Compound; Theory; Remark; log₁₀(doping limit/cm⁻³)
Si:Ga ([Ga] = 10^20.62 cm⁻³) grown at 900 °C; VASP (PBEsol with hybrid band edges); in holes, at the solubility limit; 19.47